Calculated properties

Formula  Symmetry  System  Functional  Average volume per atom [A^3/atom]
NiCo2Ge2  R3m  P = 8 GPa  AM05  11